SiH₃ adsorbed on the Mo(321) surface precovered with 6.3 × 10^14 I atoms/cm², in-plane cell area 1.11 nm² | rev-vdW-DF2 | shortest bond from adsorbate Si to surface Mo: 2.54 Å | shortest bond from adsorbate H to surface Mo: 1.83 Å | longest Si-H bond length within the adsorbate: 1.68 Å